r2SCAN run on RbNb4O10 [C2/m] finished: energy of formation = -2.77 eV/atom
r²SCAN+U+rVV10 run on wolframite-type NiMoO4 [P2/c] finished: energy of formation = -1.74 eV/atom; vs measured: NiMoO4 (C2/m): formation enthalpy -251.3 kcal/mol (298 K)
r2SCAN run on BiWSbO6 [Pca2_1, #29] finished: energy of formation = -1.83 eV/atom
r2SCAN run on Co3IrPd4 [P4mm, #99] finished: energy of formation = 0.02 eV/atom
r2SCAN run on GeNb3N4 [P-3m1, #164] finished: energy of formation = -0.69 eV/atom
r²SCAN+rVV10 run on Mg2ZnTe3 [C2/m, #12] finished: energy of formation = -0.78 eV/atom
r2SCAN run on Ta14Te11Se15 [R3] finished: energy of formation = -0.69 eV/atom
r2SCAN run on CoPt2Sn3 [P6_3/mmc, #194] finished: energy of formation = -0.38 eV/atom
r²SCAN+U+rVV10 run on Ba3Fe2O5Br2 [I2_13, #199] finished: energy of formation = -2.45 eV/atom
PBE0 run on GaAlO3 [P2/c] finished: energy of formation = -2.54 eV/atom
r2SCAN run on ZrInB [P-3m1, #164] finished: energy of formation = -0.62 eV/atom
r²SCAN+rVV10 run on NaLiAc2O2Te2 [P4/nmm] finished: energy of formation = -2.49 eV/atom